DFT results

* orthorhombic ordered Cd$_{0.5}$Zn$_{0.5}$O (Pna2$_1$), ion: O, by: vacancy, directions: 3: a learned potential (on structures that it relaxed and DFT didn't) ML-potential V_O diffusion barrier E$_{mig}$ for transport in all three directions 1.12 eV